crystal; space group; functional; bulk modulus B_0 [GPa]
hexagonal intermetallic ScTaFe4; P6_3mc; PET-OMat-S (machine-learned potential); 100